Simulation summary

non-crystalline GeO2, reaction Ge-O + HBr → Ge-Br + H-O of one molecule with one Ge-O bond, one typical site, d(Ge–O) = 1.75 Å, ∠Ge–O–Ge = 135°, attacked Ge coordination 4 O, leaving O coordination 2 Ge, molecule not yet present by r2SCAN+rVV10 (remark: a learned potential made the glass) => Bader charge on Ge at the site of attack 2.53 e, q_Bader(leaving O) -1.27 e